At the ωB97M-V//r2SCAN+rVV10 with a CCSD(T) cluster correction level, the reaction H* + H* → H2(g) (recombinative desorption; both atoms leave one Si atom) with both atoms from the first of two neighbouring top atoms that aren't dimerised (SiH-H and SiH-H) on H-covered Si(001)-2×1, strained by +3.0% in its plane (2.51 nm² simulation cell) (remark: r2SCAN+rVV10 missed its lab check on barriers; the saddle may be that of another motion) shows an energy barrier of 2.11 eV and a backward barrier from the adsorbed products of 0.00 eV.
According to rev-vdW-DF2//r2SCAN+rVV10, the reaction O-Ru(EtCp)* + N2H4 → O-Ru(NHNH2)* + EtCpH (co-reactant's ligand exchange; following O-H* + Ru(EtCp)(dmpd) → O-Ru(EtCp)* + Hdmpd; the grafted Ru is bonded to one O and one OH of the surface; dmpd = 2,4-dimethylpentadienyl) on hydroxylated (101) surface of α-cristobalite SiO2, 4.9 OH nm⁻², all single silanols (1.63 nm² simulation cell) (remark: r2SCAN+rVV10 missed its lab check on barriers; a spin crossing wasn't calculated; the reference surface relaxed to a lower form) has an energy barrier measured from the adsorbed state of 1.55 eV, an apparent barrier referenced to separated reactants of 0.09 eV, an activation energy of the reverse reaction starting from an intermediate of 0.97 eV and a max(E_j − E_i) over all states i and later states j of the reaction path, including the desorbed state of 3.86 eV.
According to ωB97M-V//r2SCAN+rVV10, the reaction N-H* + SiH2(NEt2)2 → N-SiH2(NEt2)* + HNEt2 (SiH2(NEt2)2 = bis(diethylamino)silane) on amorphous Si3N4 film surface with NH2 and NH site densities of 4.3 and 4.3 nm⁻², respectively (2.33 nm² periodic slab model) (remark: r2SCAN+rVV10 missed its lab check on barriers; its edge-sharing tetrahedra may be unusually reactive; one patch of a glass that a learned potential made; the slab has a lower form) has a reaction barrier from the adsorbed state of 1.55 eV and a transition-state energy referenced to the reactants at infinite separation of 0.53 eV.